Calculated properties

## Zr3Mg2N5 [C2/m]
r2SCAN+rVV10 results
G-modulus: 155 GPa
tensile modulus: 375 GPa

## InRh2Lu [Fm-3m]
r²SCAN results
G-modulus: 70 GPa
tensile modulus: 183 GPa

## SnRhMn [P6_3/mmc]
r²SCAN results
G-modulus: 38 GPa
tensile modulus: 106 GPa

## Zr5Ge3 [P6_3/mcm]
r²SCAN results
G-modulus: 80 GPa
tensile modulus: 199 GPa

## ScAlN2 [Pmc21]
r²SCAN results
G-modulus: 57 GPa
tensile modulus: 152 GPa

## half-Heusler IrHfSb
r²SCAN results
G-modulus: 79 GPa
tensile modulus: 204 GPa

## Zr5YO12 [P1]
r²SCAN results
G-modulus: 83 GPa
tensile modulus: 218 GPa

## Cd4CeSr4LiAs7 [R3m]
r²SCAN results
G-modulus: 32 GPa
tensile modulus: 80 GPa

## Hf3NH3 [R3m]
r²SCAN results
G-modulus: 71 GPa
tensile modulus: 189 GPa

## ScHfIrPtSb2 [R3m]
r2SCAN+rVV10 results
G-modulus: 70 GPa
tensile modulus: 181 GPa

## Al12Ga12Os7 [Pm-3]
r²SCAN results
G-modulus: 55 GPa
tensile modulus: 148 GPa

## SnLi2Na [Fm-3m]
r²SCAN results
G-modulus: 17 GPa
tensile modulus: 43 GPa

## NiZn2Mg6O9 [P-3m1]
r²SCAN results
G-modulus: 111 GPa
tensile modulus: 275 GPa

## InNiSr4 [P-1]
r²SCAN results
G-modulus: 11 GPa
tensile modulus: 28 GPa

## YAgO2 [R-3m]
r²SCAN results
G-modulus: 31 GPa
tensile modulus: 85 GPa

## CoFe3LaSb12 [R-3]
r²SCAN results
G-modulus: 71 GPa
tensile modulus: 170 GPa

## PtMn3O6 [Cmmm]
r2SCAN+U results
G-modulus: 75 GPa
tensile modulus: 198 GPa

## Al3GaZn3 [R-3]
r²SCAN results
G-modulus: 28 GPa
tensile modulus: 75 GPa

## Cu3GeO4 [C2/m]
r2SCAN+U results
G-modulus: 48 GPa
tensile modulus: 128 GPa

## SnIr2Pa2 [P4/mbm]
r²SCAN results
G-modulus: 53 GPa
tensile modulus: 144 GPa

## Cu12K14O13 [Pm-3m]
r2SCAN+U results
G-modulus: 11 GPa
tensile modulus: 29 GPa

## Bi3MgZn2O8 [P-1]
r²SCAN results
G-modulus: 37 GPa
tensile modulus: 95 GPa

## Sc2SbI2 [P-3m1]
r²SCAN results
G-modulus: 12 GPa
tensile modulus: 30 GPa

## Pd4Lu5La2Li [P4/mmm]
r²SCAN results
G-modulus: 28 GPa
tensile modulus: 71 GPa